Compound & Symmetry & System & expt. & Theory & Remark & Result \\
\hline
ZnRu₂V & P4/mmm & - & - & SCAN+rVV10 & - & N(E) within ~0.2 eV of EF 0.629 states/eV per atom; mean Fermi speed 3.722 10⁵ m/s \\
Se₂S & C2 & +1% (010) biaxial strain, out-of-plane dimension fixed & - & rVV10 & doubtful: it relaxed to a cell whose proportions differ from the given one's by over 8% & computed minimum direct energy gap 0.968 eV \\
AuKCsP & Ama2 & - & - & BEEF-vdW & - & formation enthalpy -0.48 eV per atom \\
Zn₃MgO₂S₂ & C2 & - & - & DFT-PBEsol & - & static relative permittivity 9.6 \\
RbCsSc2Te4 & P-6m2 & - & - & DFT-PBEsol & - & lowest zone-center optical phonon frequency (negative if imaginary) 32.06 cm^-1 \\
Al₂Ga₃As₅ & Imm2 & - & Al0.40Ga0.60As (alloy, F-43m): band gap = 1.92 eV (film, 296 K, band-edge photoluminescence peak energy, composition by AES) & GW (G0W0@r²SCAN) & - & computed minimum direct energy gap 2.038 eV \\
SnAl₂ZnN₄ & I-4 & - & - & r²SCAN+D3(BJ) & - & average volume per atom 11.7 Å3/atom \\
V₂Nb₂C₃ & R3m & - & - & rev-vdW-DF2 & - & N(E) within ~0.2 eV of EF 0.613 states/eV per atom \\
BaZn3In & I4mm & - & - & SevenNet-l3i5 (machine-learned potential) & - & average volume per atom 25.0 Å3/atom \\
ZnCoRuTa & F-43m & - & - & PBEsol+SOC & - & N(E) within ~0.2 eV of EF 0.164 states/eV per atom \\
InK₂CsCl₄ & P2/m & - & - & DFT-r2SCAN & - & formation enthalpy -1.89 eV per atom \\
AlAu₂ & P6₃/mmc & - & AlAu2 (γ): formation enthalpy = -104.7 kJ/mol & PET-OMat-S (machine-learned potential) & - & formation enthalpy -0.27 eV per atom \\
R-Nb2O5 & C2/m & -3% uniaxial strain along [001] & unstrained Nb2O5 (orthorhombic, Pbam): band gap = 3.5 eV & HISS & - & computed minimum direct energy gap 5.079 eV; ΔE vs. the undeformed cell 11.43 meV atom⁻¹; uniaxial normal stress (compression negative) -9.808 GPa \\
Sc₂LuS₃ & P-3m1 & - & - & DFT-r2SCAN & - & formation enthalpy -2.13 eV per atom \\
Ga₃In₃N₄Sb₂ & P3m1 & - & - & DFT-r2SCAN & - & theoretical density 6.307 g/cc; mean NN distance 2.159 Å; lattice parameter a 3.295 Å; lattice parameter c 23.89 Å; average distance from the N site to its 4 nearest neighbors 2.054 Å \\
In₂Ni₄ScLa & P-6m2 & - & - & DFT-PBEsol & - & lowest zone-center optical phonon frequency (negative if imaginary) 68.25 cm^-1; ρab (phonon-limited, 300 K) 21.45 μΩ·cm; ρc (phonon-limited, 300 K) 47.19 μΩ·cm; EPC constant λ 0.346; electronic MFP λe (T = 300 K) 5.326 nm \\